First-principles data

Task: estimate the r2SCAN+rVV10 with HSE06 band edges result for a rhombohedral InSe (0001)/trigonal SrGeTeO₆ (0001) junction.
Answer: barrier height for holes going from InSe to SrGeTeO₆ 0.619 eV and barrier height for electrons going from SrGeTeO₆ to InSe -3.50 eV

Task: estimate the r2SCAN+rVV10 with HSE06 band edges result for a cubic CoAl₂O₄ (100)/tetragonal Sr₃Ti₂O₇ (001) junction.
Answer: barrier height for holes going from CoAl₂O₄ to Sr₃Ti₂O₇ 0.110 eV and barrier height for electrons going from Sr₃Ti₂O₇ to CoAl₂O₄ 1.75 eV

Task: estimate the r2SCAN+rVV10 with HSE06 band edges result for a rhombohedral LaAlO₃ (101̄4)/monoclinic Nb₂O₅ (100) junction.
Answer: barrier height for holes going from LaAlO₃ to Nb₂O₅ 0.0197 eV and barrier height for electrons going from Nb₂O₅ to LaAlO₃ 1.16 eV

Q: What does r2SCAN+rVV10 with HSE06 band edges give for a tetragonal TlInSe₂ (100)/cubic ZnSe (111)B junction, lattice match 2?
A: The barrier height for holes going from TlInSe₂ to ZnSe is 0.216 eV and the barrier height for electrons going from ZnSe to TlInSe₂ is -1.18 eV.

Task: estimate the r2SCAN+rVV10 with HSE06 band edges result for P4/nmm NdSF(001) on F-43m GaAs(100) (remark: 4f levels left out).
Answer: barrier height for holes going from NdSF to GaAs -2.21 eV and barrier height for electrons going from GaAs to NdSF -1.46 eV

Q: What does r2SCAN+rVV10 with HSE06 band edges give for a cubic PbTe (100)/monoclinic Sc₂Si₂O₇ (010) junction?
A: The barrier height for holes going from PbTe to Sc₂Si₂O₇ is 3.40 eV and the barrier height for electrons going from Sc₂Si₂O₇ to PbTe is -2.61 eV.

Q: What does r2SCAN+rVV10 with HSE06 band edges give for a SiO₂ (101) [P4₁2₁2]/monoclinic As₂Te₃ (100) junction?
A: The barrier height for holes going from SiO₂ to As₂Te₃ is -3.98 eV and the barrier height for electrons going from As₂Te₃ to SiO₂ is 2.91 eV.

Q: What does r2SCAN+rVV10 with HSE06 band edges give for a PbFCl-type LaSF (001)/monoclinic Li₃TaO₄ (010) junction?
A: The barrier height for holes going from LaSF to Li₃TaO₄ is 1.01 eV and the barrier height for electrons going from Li₃TaO₄ to LaSF is -2.80 eV.

Q: What does r2SCAN+rVV10 with HSE06 band edges give for a rhombohedral Bi₂Te₂S (0001)/orthorhombic GeS (100) junction?
A: The barrier height for holes going from Bi₂Te₂S to GeS is -0.223 eV and the barrier height for electrons going from GeS to Bi₂Te₂S is -1.68 eV.

Q: What does r2SCAN+rVV10 with HSE06 band edges give for a cubic K₂Se (110)/rhombohedral RbLaSe₂ (101̄4) junction?
A: The barrier height for holes going from K₂Se to RbLaSe₂ is -0.114 eV and the barrier height for electrons going from RbLaSe₂ to K₂Se is -0.0234 eV.

Task: estimate the r2SCAN+rVV10 with HSE06 band edges result for a cubic CsCl (110)/cubic BeS (100) junction, lattice match 2.
Answer: barrier height for holes going from CsCl to BeS -1.01 eV and barrier height for electrons going from BeS to CsCl 1.50 eV

Q: What does r2SCAN+rVV10 with HSE06 band edges give for an orthorhombic PdSe₂ (001)/trigonal Te (101̄0) junction?
A: The barrier height for holes going from PdSe₂ to Te is -0.403 eV.

Task: estimate the r2SCAN+rVV10 with HSE06 band edges result for a pyrochlore Gd₂Ti₂O₇ (100)/wolframite InNbO₄ (010) junction (remark: 4f levels left out).
Answer: barrier height for holes going from Gd₂Ti₂O₇ to InNbO₄ -0.792 eV and barrier height for electrons going from InNbO₄ to Gd₂Ti₂O₇ -1.17 eV

Task: estimate the r2SCAN+rVV10 with HSE06 band edges result for an orthorhombic PbO (100)/cubic BP (110) junction.
Answer: barrier height for holes going from PbO to BP 0.226 eV and barrier height for electrons going from BP to PbO 1.18 eV

Q: What does r2SCAN+rVV10 with HSE06 band edges give for F-43m BeTe(110) on Fm-3m BaO(100)?
A: The barrier height for holes going from BeTe to BaO is -1.03 eV and the barrier height for electrons going from BaO to BeTe is -1.87 eV.

Q: What does r2SCAN+rVV10 with HSE06 band edges give for an orthorhombic BaTiO₃ (010)/tetragonal CuInS₂ (110) junction?
A: The barrier height for holes going from BaTiO₃ to CuInS₂ is -2.44 eV and the barrier height for electrons going from CuInS₂ to BaTiO₃ is -0.113 eV.

Task: estimate the r2SCAN+rVV10 with HSE06 band edges result for a chalcopyrite MgGeP₂ (001)/tetragonal InGaP₂ (001) [zincblende (100)] junction.
Answer: barrier height for holes going from MgGeP₂ to InGaP₂ -0.176 eV and barrier height for electrons going from InGaP₂ to MgGeP₂ 0.129 eV

Task: estimate the r2SCAN+rVV10 with HSE06 band edges result for Pm-3m KZnF3(110) on Pnma La2TiO5(100).
Answer: barrier height for holes going from KZnF₃ to La₂TiO₅ -1.40 eV and barrier height for electrons going from La₂TiO₅ to KZnF₃ -0.119 eV

Q: What does r2SCAN+rVV10 with HSE06 band edges give for Fm-3m LaN(100) on F-43m GaP(110)?
A: The barrier height for holes going from LaN to GaP is 0.0774 eV and the barrier height for electrons going from GaP to LaN is -1.49 eV.

Task: estimate the r2SCAN+rVV10 with HSE06 band edges result for a hexagonal CaIn₂P₂ (0001)/rhombohedral Al₂O₃ (0001) junction.
Answer: barrier height for holes going from CaIn₂P₂ to Al₂O₃ 2.87 eV and barrier height for electrons going from Al₂O₃ to CaIn₂P₂ -4.19 eV

Q: What does r2SCAN+rVV10 with HSE06 band edges give for a β-Zr₂N₂S (0001)/orthorhombic MoO₃ (100) junction?
A: The barrier height for holes going from Zr₂N₂S to MoO₃ is 2.80 eV and the barrier height for electrons going from MoO₃ to Zr₂N₂S is 1.03 eV.

Q: What does r2SCAN+rVV10 with HSE06 band edges give for a rhombohedral YOF (011̄2)/cubic Si (111) junction, lattice match 2?
A: The barrier height for holes going from YOF to Si is -3.42 eV and the barrier height for electrons going from Si to YOF is 2.12 eV.

Q: What does r2SCAN+rVV10 with HSE06 band edges give for a triclinic HfZrO₄ (101) [baddeleyite (-101)]/tetragonal KAgO (110) junction?
A: The barrier height for holes going from HfZrO₄ to KAgO is -0.247 eV and the barrier height for electrons going from KAgO to HfZrO₄ is 2.16 eV.

Task: estimate the r2SCAN+rVV10 with HSE06 band edges result for a cubic Cu₃TaS₄ (110)/cubic Dy₂O₃ (110) junction (remark: 4f levels left out).
Answer: barrier height for holes going from Cu₃TaS₄ to Dy₂O₃ 1.84 eV and barrier height for electrons going from Dy₂O₃ to Cu₃TaS₄ -0.808 eV

Q: What does r2SCAN+rVV10 with HSE06 band edges give for a cubic Xe (110)/rocksaline MgMoN₂ (101̄2) junction?
A: The barrier height for holes going from Xe to MgMoN₂ is -3.78 eV and the barrier height for electrons going from MgMoN₂ to Xe is 1.91 eV.

Q: What does r2SCAN+rVV10 with HSE06 band edges give for a monoclinic Ga₂O₃ (100)/orthorhombic Sr₂In₂O₅ (100) junction?
A: The barrier height for holes going from Ga₂O₃ to Sr₂In₂O₅ is -2.85 eV and the barrier height for electrons going from Sr₂In₂O₅ to Ga₂O₃ is -0.977 eV.

Task: estimate the r2SCAN+rVV10 with HSE06 band edges result for a rock-salt TmN (100)/wurtz-stannite Cu₂HgSiSe₄ (110) junction (remark: 4f levels left out).
Answer: barrier height for holes going from TmN to Cu₂HgSiSe₄ -0.134 eV and barrier height for electrons going from Cu₂HgSiSe₄ to TmN -0.239 eV

Q: What does r2SCAN+rVV10 with HSE06 band edges give for a rhombohedral InSe (0001)/rhombohedral NaYS₂ (0001) junction?
A: The barrier height for holes going from InSe to NaYS₂ is -1.05 eV and the barrier height for electrons going from NaYS₂ to InSe is -3.10 eV.

Q: What does r2SCAN+rVV10 with HSE06 band edges give for a tetragonal ZrO₂ (101)/trigonal PtS₂ (0001) junction?
A: The barrier height for holes going from ZrO₂ to PtS₂ is -1.94 eV and the barrier height for electrons going from PtS₂ to ZrO₂ is 2.55 eV.

Task: estimate the r2SCAN+rVV10 with HSE06 band edges result for Pnma PbCl2(001) on P21/m In6S7(001).
Answer: barrier height for holes going from PbCl₂ to In₆S₇ -2.11 eV and barrier height for electrons going from In₆S₇ to PbCl₂ 1.45 eV

Q: What does r2SCAN+rVV10 with HSE06 band edges give for P-421m BaTe3(001) on F-43m InP(100)?
A: The barrier height for holes going from BaTe₃ to InP is 0.110 eV and the barrier height for electrons going from InP to BaTe₃ is 0.110 eV.

Task: estimate the r2SCAN+rVV10 with HSE06 band edges result for a monoclinic LaTaO₄ (100)/cubic Li₂Te (110) junction.
Answer: barrier height for holes going from LaTaO₄ to Li₂Te -2.27 eV and barrier height for electrons going from Li₂Te to LaTaO₄ -0.191 eV